Computed values

We ran GGA-PBEsol on the (010) surface plane of orthorhombic CoNiSi [Pnma] (slab thickness = 3.6 Å) and found that its surface energy γ is 2.48 J m-2.